Calculated properties

Task: estimate the r²SCAN+rVV10 result for Mn(Si) in ordered Ge0.8Si0.2 [I-4m2, #119] (1/6 substitution).
Answer: total magnetization of the cell 3 μ_B and largest local magnetic moment (spin contribution) 3.626 μ_B

Task: estimate the LDA result for pseudobrookite-type Ti3O5.
Answer: electronic density of states near the Fermi level (within about 0.4 eV) 0.623 states/eV per atom

Task: estimate the LDA result for NiCoGe2(010) surface [Pmn21, #31] (d_slab = 21.3 Å).
Answer: workfunction 4.66 eV

Task: estimate the PBEsol result for a neutral Sb-on-As antisite in Al3As2Sb [Imm2] (30-atom cell).
Answer: average outward relaxation of the first-neighbor shell around the defect 0.149 Å and maximum host-atom displacement Δr_max 0.157 Å

Q: What does WC give for ordered Sn0.25Si0.25Ge0.5 [R3m, #160] (remark: doubtful)?
A: The electronic density of states near the Fermi level (within about 0.2 eV) is 0.042 states/eV per atom.

Q: What does r²SCAN+rVV10 give for neutral Ru(Sb) in Ru3Sb [Pm-3m, #221] (periodic cell with 32 atoms)?
A: The electronic density of states near the Fermi level (within about 0.4 eV) is 1.320 states/eV per atom.

Task: estimate the PBE result for inverse spinel Mg2TiO4 [Imma].
Answer: length of lattice vector a 5.986 Å, unit cell dimension b 6.018 Å and cell length c 8.541 Å

Q: What does PBE give for TaTiSiGe(010) surface [Cm, #8] (d_slab = 7.1 Å)?
A: The electronic density of states near the Fermi level (within about 0.2 eV) is 0.812 states/eV per atom.

Task: estimate the PBE+D3+U result for Zn2Cd4SeSTe4 [C2, #5].
Answer: effective mass of electrons 0.09 m0

Q: What does TPSS give for ordered Si3.5Ge1.5C2 [R3m, #160]?
A: The electronic density of states near the Fermi level (within about 0.4 eV) is 0.226 states/eV per atom.

Task: estimate the PBEsol result for the (100) surface of CoNi2Al3 [Cmmm] (8.1 Å film).
Answer: electronic density of states near the Fermi level (within about 0.2 eV) 0.442 states/eV per atom

Q: What does SevenNet-l3i5+D3(BJ) (machine-learned potential) give for ilmenite-type SnZnO3 [R-3, #148]?
A: The cell volume per atom is 11.7 A^3/atom.

Q: What does PET-OMAD-S (machine-learned potential) give for ZrAsPS6 [Pm, #6]?
A: The shear sound speed (polycrystalline) is 1.890 km/s and the θ_D from elastic constants is 212.8 K.

Task: estimate the PBE result for the (100) surface of SnSi2CGe2 [Imm2] (3.8 Å film).
Answer: average distance from each atom to its closest neighbor 2.057 Å, film thickness measured between the outermost atomic centers 3.030 Å and minimum interatomic distance 1.814 Å

Q: What does PBEsol give for Ga(Si) (next to 1 Ge, 4 Si and 5 W) in W3Ge2Si4 [C2/m, #12] (dopant: Ga, 25%)?
A: The length of lattice vector a is 12.22 Å, the unit cell dimension b is 4.583 Å, the cell length c is 4.640 Å, the average of the 10 shortest interatomic distances from the doping site is 2.670 Å and the lattice volume change on a per-atom basis is 1.847 %.

Task: estimate the LDA result for Au4Mn(110) surface [I4/m, #87] (d_slab = 9.1 Å).
Answer: net spin moment 0.86 μB per atom

Q: What does rev-vdW-DF2 give for a two-dimensional crystal of alpha-AgF2 [Pbca, #61] (layer count 1)?
A: The energy of cleavage is 0.54 J/m².

Q: What does PBEsol give for Cd(Sb) (next to 1 Se and 5 Te) in a sheet of ordered BiSbSe0.5Te2.5 (1/4 substitution)?
A: The length of lattice vector a is 4.225 Å, the unit cell dimension b is 7.323 Å, the vertical height h between the lowest and highest atoms is 7.440 Å, the average of the 6 shortest interatomic distances from the doping site is 3.042 Å and the relative change in area per atom is -0.819 %.

Q: What does PBE give for WP2(100) surface [C2/m, #12] (d_slab = 11.2 Å)?
A: The workfunction is 4.68 eV.

Task: estimate the PBE result for ordered Cs0.5Rb0.5I(11-20) surface [R-3m, #166] (d_slab = 13.5 Å).
Answer: average distance from each atom to its closest neighbor 3.712 Å, film thickness measured between the outermost atomic centers 10.76 Å and minimum interatomic distance 3.609 Å

Q: What does PBE give for neutral V(O) (next to 3 Al and 1 Cu) in Al2CuAuO4 [P-6m2, #187] (periodic cell with 32 atoms)?
A: The calculated largest E_g near the Fermi energy is 1.121 eV and the calculated HOMO-LUMO gap is 1.121 eV.

Task: estimate the LDA result for a two-dimensional crystal of GeSb2Te4 [R3m, #160] (layer count 1).
Answer: calculated band gap 0.39 eV

Q: What does PBEsol give for Sb substituting for Si in HfSiC2 [Cmc21] (under +1.5% of biaxial strain in the (10-10) plane (on the ordered crystal's own axes), 1 in 8)?
A: The ΔE_sub is 2.29 eV.

Task: estimate the SCAN result for a neutral Sn-on-Si antisite (site 1 of 4) in Sn2Si4C3Ge3 [P3m1] (36-atom cell, from the pure elements) (remark: doubtful: it includes the strain energy of another functional's geometry).
Answer: defect formation enthalpy ΔH_f 1.10 eV

Task: estimate the r2SCAN result for AgCu3O2 [R-3m, #166].
Answer: bulk modulus 85 GPa

Q: What does PBEsol+D3(BJ) give for Sb substituting for Sn (site 1 of 2) in SnSiC2 [P3m1] (1 in 8) (remark: doubtful: it includes the strain energy of another functional's geometry)?
A: The ΔE_sub is 1.60 eV.

Task: estimate the rVV10 result for a two-dimensional crystal of SnHfSe2Te2 [P2/m, #10] (layer count 1).
Answer: workfunction 5.63 eV

Task: estimate the PBEsol result for C(P) in BP [R3m, #160] (1/25 substitution) (remark: doubtful).
Answer: total magnetization of the cell 0.000 μ_B and largest local magnetic moment (spin contribution) 0.000 μ_B

Q: What does LAK give for the (11-20) surface of InGaSb2 [P3m1] (8.9 Å film) (remark: doubtful: it includes the strain energy of another functional's geometry)?
A: The γ_surf is 0.37 J/m².

Task: estimate the PBEsol result for ordered In0.5Ga0.5P0.25As0.75 [Cm, #8].
Answer: minimum interatomic distance 2.429 Å

Q: What does r2SCAN give for As substituting for Ge in SrPd2Ge2 [I4/mmm] (25% As)?
A: The electronic density of states near the Fermi level (within about 0.4 eV) is 0.500 states/eV per atom.

Q: What does PBE0@PBE give for ordered Mg0.5Zn0.5Se(11-20) surface [P3m1, #156] (d_slab = 8.3 Å)?
A: The calculated minimum direct band gap is 4.086 eV.